Computed values

formula; space group; case; functional; remark; result
NiGe; C2/m; +1% biaxial strain in the (001) plane; MACE-MPA-0 (machine-learned potential); -; "strain-induced change in total energy 1.929 meV/atom; mean in-plane stress (negative in compression) 2.233 GPa"
LaIrPd; Imma, orthorhombic; +1.5% (001) biaxial strain; CHGNet 0.3.0 (machine-learned potential); -; "strain-induced change in total energy 2.633 meV/atom; mean in-plane stress (negative in compression) 1.355 GPa"
Pt7Ni4; P-1, triclinic; +2% (010) biaxial strain; MEAM (force field); -; "strain-induced change in total energy 9.348 meV/atom; mean in-plane stress (negative in compression) 5.338 GPa"
Co3Ni3Ge2Si4; Pm, monoclinic; [100]–[010] shear strain: +1.12%; MACE-MPA-0 (machine-learned potential); -; "strain-induced change in total energy 0.434 meV/atom; τ_shear 1.034 GPa"
BiSbTe3; -; two-dimensional crystal, uniaxially strained by +1% along a shortest lattice vector; PET-OMat-S (machine-learned potential); -; "strain-induced change in total energy 0.467 meV/atom; uniaxial stress (tension positive) 0.450 N/m"
alpha-cristobalite silica; P4_12_12, tetragonal; [001]–[100] shear strain: +4.5%; r²SCAN; -; "strain-induced change in total energy 6.844 meV/atom; τ_shear 3.348 GPa"
TaNbO5; Pm, monoclinic; +2.4% biaxial strain parallel to (001), zero out-of-plane strain; LDA; -; "strain-induced change in total energy 26.84 meV/atom; mean in-plane stress (negative in compression) 12.66 GPa"
Mg2Hg6S5Se3; P3m1, trigonal; +1.2% (11-20) biaxial strain; r²SCAN; -; "strain-induced change in total energy 1.579 meV/atom; mean in-plane stress (negative in compression) 0.844 GPa"
corundum-type Mg4Ta2O9; -; +3% (11-20) biaxial strain; SevenNet-0 (machine-learned potential); -; "strain-induced change in total energy 15.38 meV/atom; mean in-plane stress (negative in compression) 7.102 GPa"
Sc2HfNiCu2Al3; Amm2, orthorhombic; +3.6% biaxial strain parallel to (001), zero out-of-plane strain; PET-OMat-S (machine-learned potential); -; "strain-induced change in total energy 28.71 meV/atom; mean in-plane stress (negative in compression) 7.182 GPa"
Ti2Si5C7; R3m; -0.75% biaxial strain in the (0001) plane; MACE-MPA-0 (machine-learned potential); -; "strain-induced change in total energy 1.737 meV/atom; mean in-plane stress (negative in compression) -3.299 GPa"
Pt3AuZn4; P4/mmm, tetragonal; +1.5% [100] uniaxial strain; MACE-MPA-0 (machine-learned potential); -; "strain-induced change in total energy 1.300 meV/atom; tension-positive uniaxial stress 1.766 GPa"
RhCu2Al4; Cmmm, orthorhombic; -1% (001) biaxial strain; r²SCAN; doubtful; strain-induced change in total energy 2.685 meV/atom
Sr2IrPtGa4; Amm2, orthorhombic; +1.5% biaxial strain parallel to (001), zero out-of-plane strain; PET-MAD-S 1.6 (machine-learned potential); -; "strain-induced change in total energy 5.202 meV/atom; mean in-plane stress (negative in compression) 2.504 GPa"
Hg3ZnS2Te2; P3m1, trigonal; +2.4% biaxial strain parallel to (0001), zero out-of-plane strain; SevenNet-l3i5+D3(BJ) (machine-learned potential); -; "strain-induced change in total energy 9.779 meV/atom; mean in-plane stress (negative in compression) 2.155 GPa"
MgHg3Se3Te; P3m1, trigonal; +3% (11-20) biaxial strain; r²SCAN; -; "strain-induced change in total energy 10.96 meV/atom; mean in-plane stress (negative in compression) 2.006 GPa"